formula	space group	case	theory	remark	result
gaseous GeMeBr2	-	name: dibromo(methyl)germanium	G0W0@ωB97X-D3(BJ)//ωB97X-D3(BJ)	not checked against measurements	E_B of occupied level 1 (numbered from the HOMO, degenerate levels grouped) 8.7 eV; E_B of occupied level 2 (numbered from the HOMO, degenerate levels grouped) 10.6 eV; E_B of occupied level 3 (numbered from the HOMO, degenerate levels grouped) 10.9 eV; E_B of occupied level 4 (numbered from the HOMO, degenerate levels grouped) 11.3 eV; E_B of occupied level 5 (numbered from the HOMO, degenerate levels grouped) 11.7 eV; E_B of occupied level 6 (numbered from the HOMO, degenerate levels grouped) 12.3 eV
hydroxylated (101) face of α-cristobalite SiO2 with 4.9 OH nm⁻² present as single silanols	-	band of the O-H stretch of OH bonded to Hf (the 2nd highest in wavenumber of 3 such; one mode per cell) at the reacting site before the step Hf-O-H* + InMe3 → Hf-O-InMe2* + CH4 (earlier: HfCl4 binds at O-H and loses Cl as HCl, then H2O replaces the grafted group's Cl with OH, releasing HCl (three times)), 1.6 nm² cell	DFT (PBEsol)	such values missed their lab check in r2SCAN+rVV10	wave number (harmonic) 3752 cm⁻¹
hexagonal lanthanum(III) oxide	P-3m1	N_O-Al_La complex, charge +4, at a 4-fold site of O, C1 symmetry, atom: the defect's Al, with 3 O, 1 N and 1 La as neighbours	r2SCAN meta-GGA	-	ω_E (stiffest axis, all other atoms clamped) 570 cm⁻¹; Einstein-oscillator wavenumber ν̃_E for one atom vibrating along its second-stiffest axis in an otherwise rigid lattice 518 cm⁻¹; Einstein wavenumber along the softest principal axis (all other atoms fixed) 447 cm⁻¹
zinc-blende Si0.5Ge0.5	F-43m	Cu_i center, an ordered alloy, net spin 0 μB at charge +1 and 1 μB at charge 0	HISS	this method missed its lab check	transition level ε(+/0) measured from the VBM 1.18 eV; donor ionization energy (+/0) 0.17 eV
In-Ga-Zn oxide (amorphous, 1:2:1 metal atomic ratio)	-	O atom (bonded to 1 In, 1 Ga and 1 Zn; 3.92 Å from the defect) at an O vacancy (charge 0; the missing O was bonded to 1 In and 2 Ga; nearest metals Ga at 1.6 Å, Ga at 1.6 Å, In at 2.9 Å, Ga at 3.1 Å and Zn at 3.1 Å)	r2SCAN meta-GGA	not checked against measurements; a learned potential made the glass; with the core hole its sign may differ	initial-state O 1s binding energy relative to the average for oxygen in the defect-free film -0.78 eV; change in the atom's initial-state O 1s binding energy on introducing the defect -0.24 eV
interstitial H near the interface of orthorhombic Hf0.5Zr0.5O2(100) on amorphous Al2O3	-	3.6 Å into the amorphous Al2O3 from interface 1, bonded to 1 O at charge +1, bonded to 2 Al at charge -1	TASK	one site in one model; includes a wider rearrangement of the stack; the same calculation in HSE06 missed its lab check	Hubbard U of the defect level, U_eff, with q = 0 as the middle charge state -3.53 eV
W-site-doped 2H-WS2 (P63/mmc) with an atomic ratio Mo/(W + Mo) of 4.17% (7.7×10²⁰ cm⁻³)	-	bulk layered crystal, periodic array of neutral dopants, at the undoped r2SCAN+rVV10 lattice, no spin-orbit coupling	LAK on r2SCAN+rVV10 geometries	not checked against measurements	conduction band velocity renormalization v/v_undoped at the nominal Fermi level for one electron per dopant (corrected for Brillouin-zone folding) 0.99; Bloch spectral weight of the unfolded CB where E_F would lie if each dopant donated one electron 97 %; contribution of molybdenum orbitals to the conduction band at the hypothetical Fermi surface for one electron per dopant 4.2 %; CB weight on replaced host atom (undoped, at E_F for n = N_dopant) 3.1 %
gas-phase reaction CH2CCHCHCHCCH → CHCCHCHCHCCH + H	-	-	a collision-limit estimate on CCSD(T)//PBE0-D3(BJ) with Lindemann falloff	not checked against measurements	log10(k_max / s⁻¹) at 300 °C in 100 Pa N2, with k_max an upper bound on the rate constant -14.4
monoclinic (P21/c) Hf0.75Zr0.25O2 with Ga on 12.5% of the cation sites and compensating vacancies on 3.12% of the O sites	-	stress-free, one quasi-random Hf21Zr7Ga4O62 cell	r2SCAN meta-GGA	not checked against measurements	shortest pseudocubic lattice parameter 5.117 Å; intermediate-length cell edge in the pseudocubic setting 5.125 Å; longest pseudocubic lattice constant 5.331 Å
a 5-atom Mn cluster on θ-TaN(0001), with a full layer of NH in the places of the next N	-	-	DFT (PBEsol)	an idealized termination; the same calculation in r2SCAN+rVV10 missed its lab check; reactions weren't searched for, so a lower one may exist	ΔE (surface-bond-breaking vs lowest-energy intact configuration) -4.81 eV
pristine Mo(110)	-	band of the symmetric W-F stretch of F bonded to Mo and W (one mode per cell) at the reacting site before the step WF4* → WF3* + F* (earlier: WF6 dissociates at its bond to F, then the fragment gives F to the face), 1.1 nm² cell	DFT (PBEsol)	not checked against measurements	infrared intensity I_⊥ (per cell, field perpendicular to the surface plane) 12 km/mol
ordered Ga0.5Al0.5Sb	P-4m2	Ta_Al center, an ordered alloy, in the growth that favours it most, with chemical potentials relative to the elements of -0.41 eV for Ta and -0.38 eV for Al	r2SCAN+rVV10 with HSE06 band edges	not checked against measurements	defect formation energy at the valence band maximum (q = +2) 2.66 eV; defect formation energy at the valence band maximum (q = +1) 2.60 eV; defect formation energy at the valence band maximum (q = 0) 2.90 eV; defect formation energy at the valence band maximum (q = -1) 4.32 eV; defect formation energy at the valence band maximum (q = -2) 5.95 eV; defect formation energy at the valence band maximum (q = -3) 7.02 eV
4H-carborundum	-	Sc_Si-F_C complex, 4H polytype, charge -1, spin 1/2, on the hexagonal site of Si and the quasi-cubic site of C, about Cs symmetry, nucleus: Sc with 1 F at 2.02 Å and 3 C at 2.13 to 2.17 Å, part of the defect and with the most spin	PBEsol on HSE06 geometries	-	spin density integrated over the atom's Voronoi cell 0.189 electrons
carbon interstitial near the interface of nitrided SiO2 on polar 4H-SiC surfaces	-	2.2 Å into the amorphous SiO2 from interface 2, the C face, (000-1), of 4H-SiC against nitrided SiO2, bonded to 1 O + 1 Si at charge +2, bonded to 1 O + 2 Si at charge -2	TASK	one site in one model; a metastable level in HSE06; includes a wider rearrangement of the stack; the same calculation in HSE06 missed its lab check	E(+1/0) − E_V in terms of the 4H-SiC valence band edge 0.27 eV
polar orthorhombic (Pca21) Hf0.5Zr0.5O2 with Ca on 6.25% of the cation sites and compensating vacancies on 3.12% of the O sites	-	(001) film at -2% biaxial strain, one quasi-random Hf15Zr15Ca2O62 cell, uniform polarization reversal with the polar and spacer layers swapping roles	DFT (PBEsol)	not checked against measurements	polarization switching barrier 61.0 meV per formula unit; total energy change on polarization reversal with the dopant configuration frozen 55.2 meV per formula unit; ferroelectric polarization P_s along c, half of the total reversal 2P_s 51.6 μC/cm²
titanium(IV) oxide	P42/mnm	rutile-type structure, in tension along [100], other stresses relaxed	r2SCAN meta-GGA	past the first instability in r2SCAN	bond distance r_Ti–O (bond with the largest elongation, ε_tensile = 2.5%) 1.994 Å; bond distance r_Ti–O (bond with the largest elongation, ε_tensile = 5%) 2.012 Å; bond distance r_Ti–O (bond with the largest elongation, ε_tensile = 7.5%) 2.035 Å; bond distance r_Ti–O (bond with the largest elongation, ε_tensile = 10%) 2.061 Å; bond distance r_Ti–O (bond with the largest elongation, ε_tensile = 12.5%) 2.090 Å; bond distance r_Ti–O (bond with the largest elongation, ε_tensile = 15%) 2.123 Å
reaction Ru(hfac)2(CO)2* → Ru(hfac)2(CO)* + CO* on Ru(0001) precovered with 15.7 Zn per nm²	-	1.59 nm² cell, hfac: hexafluoroacetylacetonate	optB88-vdW//rev-vdW-DF2	the same calculation in rev-vdW-DF2 missed its lab check on clean surfaces' barriers; it binds differently on the clean surface	transition-state energy relative to that on the clean surface, both referenced to the gas phase 4.05 eV
OsAl	Pm-3m	Sc migration by the vacancy mechanism, on Al's site, paired with a vacancy of Al	PBEsol on r2SCAN geometries	the same calculation in r2SCAN missed its lab check; an upper bound	activation energy for diffusion with a frozen-in vacancy concentration 3.82 eV
near-interfacial V_O defect with one N atom added, a-Al2O3 on a-InGaZnO4	-	0.7 Å into the amorphous InGaZnO4 from interface 2	TASK	one site in one model; a metastable level in HSE06; the passivant doesn't stay bonded at the defect; includes a wider rearrangement of the stack; an unsure charge correction; its depth differs with its charge; the same calculation in HSE06 missed its lab check	defect level (+5/+4) above E_V of a-InGaZnO4 1.45 eV
a-In-Zn-O (cation ratio In:Zn = 1:2)	-	In atom (bonded to 6 O and 1 H; to 6 O without the defect; 1.91 Å from the defect) at interstitial H (charge -1; as H on metal; nearest metals Zn at 1.6 Å, In at 1.9 Å, Zn at 2.1 Å, Zn at 2.6 Å and Zn at 3.2 Å)	LAK on r2SCAN geometries	such values missed their lab check, which had only other elements; a learned potential made the glass; usually not the lowest form at this charge	QCC C_Q for In-115 -171 MHz
h-boron nitride	P63/mmc	Va_B-O_N complex, at the measured lattice, charge 0, spin 1, about C2v symmetry, nucleus: B with 3 N at 1.40 to 1.45 Å, 1.4 Å from the atom with the most spin, mean of 2 alike	HSE06 hybrid DFT	in a test radical the isotropic part was over 25% off the all-electron value	boron-11 hyperfine tensor eigenvalue closest to zero 0.77 MHz; middle ¹¹B hyperfine tensor eigenvalue (ordered by magnitude) -8.16 MHz; largest-magnitude principal value of A(¹¹B) -11.7 MHz; core spin-polarisation contribution to the ¹¹B Fermi contact term 0.30 MHz
mono-H diamond(100)-(2×1), one H per dimer atom	-	etch step (*C)2(*CH)CH + Cl(g) → (*C)2(*CH)C• + HCl(g) (Cl• taking H), 1.01 nm² cell	r2SCAN+rVV10	without the halogen atom's spin-orbit coupling	ZPE correction to the reaction energy (separated reactants → separated products) -0.16 eV
pristine Ir(111)	-	gain peak (mostly the C-C stretch of CH bonded to two C and Ru) in the infrared difference spectrum (after less before, reacting groups only, field normal to the surface, 20 cm-1 line width) of the step Ru(EtCp)2 → C14H17Ru* + H* (Ru(EtCp)2 dissociates at a C-H bond of an ethyl's CH3), 1.0 nm² cell	r2SCAN+rVV10	not checked against measurements; the product may have lower forms	increase in infrared intensity per cell (equivalent single line of the same height) 3.7 km/mol
amorphous Ga-Zn oxide (Ga:Zn = 1:1)	-	Ga atom (bonded to 4 O at 1.79 to 1.88 Å), defect-free, quenched sample 6	r2SCAN meta-GGA	such values missed their lab check; a learned potential made the glass	⁷¹Ga C_Q -19.6 MHz; quadrupolar asymmetry parameter η_Q 0.70
zirconium boride	P6/mmm	vacancy-mediated migration of vanadium, on Zr's site, paired with a vacancy of Zr, rich limits set by the pure elements or spontaneous vacancies, ignoring other compounds	r2SCAN meta-GGA	this method missed its lab check; may not be converged with the cell's size; diffusion in real samples may be far faster	activation energy of diffusion with equilibrium vacancies, Zr-rich 10.46 eV; activation energy of diffusion with equilibrium vacancies, B-rich 7.26 eV
perovskite CaTiO3 with 1 Ti replaced by Zn and 2 Ca by La in a supercell of 8 formula units	-	lowest arrangement found, stress-free, space group P1	r2SCAN+rVV10	not checked against measurements	effective coordination number of La 8.2; greatest distance of any La atom from its ideal site 0.18 Å; avg. bond distance for Ti 1.949 Å; minimum Ti bond distance d_min 1.842 Å; effective coordination number of Ti 5.8; greatest distance of any Ti atom from its ideal site 0.13 Å
elementary step SiHCl3* → SiHCl2* + Cl* on CoSi(100) (Co/Si termination, Si precoverage 13.7 nm⁻²)	-	1.17 nm² cell	harmonic transition-state theory on optB88-vdW//rev-vdW-DF2	the same calculation in rev-vdW-DF2 missed its lab check on clean surfaces' barriers; the saddle is mainly another motion than the bond's breaking	lg(k_fwd/s⁻¹) at 200 °C 5.6; lg(k_fwd/s⁻¹) at 300 °C 6.8; lg(k_fwd/s⁻¹) at 400 °C 7.6; log10 of the reverse rate constant in s⁻¹ at 300 °C, per site at unit coverages -2.6; log10 γ at 300 °C, γ = reaction probability per gas-surface collision -4.6
Si2N2O	Cmc21	vanadium (V, which isn't a vacancy) on Si's site, net spin 2 μB at charge -1 and 3 μB at charge -2	DD-r2SCAN	such values missed their lab check	Franck–Condon relaxation energy in charge state -1 after a vertical transition from charge state -2 1.23 eV; Huang–Rhys factor in charge state -1, starting from the geometry of charge state -2 26; effective vibrational energy ħΩ of the charge -1 state along the -1/-2 configuration coordinate 41 meV; Franck–Condon relaxation energy in charge state -2 after a vertical transition from charge state -1 1.14 eV; Huang–Rhys factor in charge state -2, starting from the geometry of charge state -1 25; effective vibrational energy ħΩ of the charge -2 state along the -1/-2 configuration coordinate 39 meV
AlN	P63mc	interstitial C at the threading screw (c-type) dislocation, Burgers vector [0001], line along [0001], lowest core structure found, one defect per 10.0 Å of line	HSE06 on r2SCAN geometries	the same calculation in r2SCAN missed its lab check in Si; the core shifts or is rebuilt, so it depends on the defects' spacing	dislocation binding energy for a Fermi level 1.8 eV above the valence band maximum, positive if attractive 6.20 eV; dislocation binding energy for a Fermi level 3.94 eV above the valence band maximum, positive if attractive 6.44 eV
rutile germanium oxide	-	Pt_Ge center, in the growth that favours it most, with chemical potentials relative to the elements of 0 eV for Pt and -3.25 eV for Ge	r2SCAN with HSE06 band edges	not checked against measurements	defect formation energy at the valence band maximum (q = +1) -0.42 eV; defect formation energy at the valence band maximum (q = 0) 0.55 eV; formation energy with the Fermi level at midgap 0.55 eV
short-circuited Pt(111)/wurtzite Al0.67Sc0.33N(0001)/Pt(111) capacitor	-	8 cation planes thick, ordered alloy with zigzag chains of the rarer cation, fcc Pt strained to fit the film, abrupt single-domain model, with Sc in place of all the outermost cations at its top interface, polarized away from the top interface	LDA on r2SCAN+rVV10 geometries	the same calculation in HSE06 missed its lab check	electron Schottky barrier height with polarization pointing away from the interface 1.91 eV; Φ_n (P pointing toward the interface) 1.72 eV; hole barrier Φ_h at the interface with negative bound polarization charge 0.72 eV; hole SBH at the interface on the head side of the polarization vector 0.91 eV
polar orthorhombic (Pca21) Hf0.5Zr0.5O2 with Ba on 3.12% of the cation sites and compensating vacancies on 1.56% of the O sites	-	(001) film at -1% biaxial strain, one quasi-random Zr16Hf15BaO63 cell, uniform polarization reversal through the tetragonal structure	HSE06 on r2SCAN+rVV10 geometries	not checked against measurements	polarization switching barrier 60.5 meV per formula unit